r2SCAN gives LaRh(BO3)2 [#148] a m* of holes parallel to the (001) plane of 3.0 m0 and a mh* along c of 3.4 m0.

r2SCAN+rVV10 gives Al(OH)2Cl·2H2O [#15] an Al 3p PDOS per atom integrated over occupied states of 0.7, a band center ε_3p − E_VBM of occupied Al states of -3.90 eV, an O 2p PDOS per atom integrated over occupied states of 5.1, a band center ε_2p − E_VBM of occupied O states of -3.28 eV, a H 1s PDOS per atom integrated over occupied states of 0.4 and a band center ε_1s − E_VBM of occupied H states of -6.22 eV.

r2SCAN predicts that SrS2O7 [P-1] has a mean Bader basin volume V_Bader of Sr of 18.1 Å³, a mean Bader basin volume V_Bader of S of 3.8 Å³ and a mean Bader basin volume V_Bader of O of 18.2 Å³.

r2SCAN gives Sc3RuCu2 [#123] a C11 of 189 GPa, a C12 of 74.5 GPa, a C13 of 74.6 GPa, a C33 of 162 GPa, a C44 of 49.4 GPa and a C66 of 49.0 GPa.

HSE06 gives Sr2Rh3IrSb4 [#115] a largest unsigned sphere-projected magnetic moment among rhodium sites of 0.46 μ_B and a largest unsigned sphere-projected magnetic moment among iridium sites of 0.30 μ_B.

r2SCAN+rVV10 gives AlSnS2 [#156] a real part of the relative permittivity at 633 nm of 0.35 and an ε″(633 nm) of 6.4.

r2SCAN+U predicts that wolframite-type NiMoO4 has a mean Bader basin volume V_Bader of Ni of 8.6 Å³, a mean Bader basin volume V_Bader of Mo of 8.6 Å³ and a mean Bader basin volume V_Bader of O of 11.6 Å³.

r2SCAN predicts that Fe3Rh4Ge [#123] has an average interband dielectric loss factor ε″ over the 800–2500 nm band of 38.

r2SCAN gives Sc3Pd2Cu [#164] a C11 of 167 GPa, a C12 of 87.2 GPa, a C13 of 83.2 GPa, a C33 of 171 GPa, a C44 of 36.2 GPa and a C14 of -5.5 GPa.

r2SCAN predicts that La5Cu2Zn5 [#12] has a (ρλ)_max (worst transport axis) of 26.1 ×10⁻¹⁶ Ω m².

r2SCAN predicts that BaNi2AsP [#107] has an As 4p PDOS per atom integrated over occupied states of 4.1, a barycentre of the filled part of the As 4p band referenced to the Fermi energy of -3.72 eV, a P 3p PDOS per atom integrated over occupied states of 4.1 and a barycentre of the filled part of the P 3p band referenced to the Fermi energy of -3.98 eV.

r2SCAN gives La3Mg2Ga [P-3m1] a CIELAB lightness L* of 82, an a* value of -4, a b* coordinate in CIELAB colour space of 2 and a CIELAB chroma C* of 5.